Calculated properties

C substituting for Si at the (131) twin boundary in C54 TiSi2 (one solute atom per 0.73 nm², with a the shortest axis and c the longest) was studied in DFT-PBEsol (remark: not checked against measurements; the solute relaxes over 1 Å off that site), where its E_seg at the most stable segregation site, relative to a substitutional site in bulk TiSi2 (negative if bound) equals -1.38 eV.